At the r2SCAN+D3(BJ) level, Ti2VSSe5 [P3m1] (+1.5% shear strain between [11-20] and [1-100]) shows a magnetic moment of 0.12 μB per atom.
According to PBEsol+SOC, Ga2NAs [R3m, rhombohedral] has a density of states within about 0.2 eV of the Fermi energy of 0.117 states/eV per atom.
According to PBEsol, Cr4IrCoSi2 [P-4m2, tetragonal] (remark: doubtful) has a density of states within about 0.2 eV of the Fermi energy of 0.808 states/eV per atom, a spin polarization near the Fermi level of 86.97 %, a G_Hill of 76.34 GPa, a Young's modulus (Voigt–Reuss–Hill average) of 206.7 GPa, an elastic constant C11 of 362.6 GPa and an elastic constant C12 of 151.1 GPa.
According to PBEsol, LaEuMn2O6 [P4/mmm, tetragonal] has a V/N of 11.1 Å³/atom.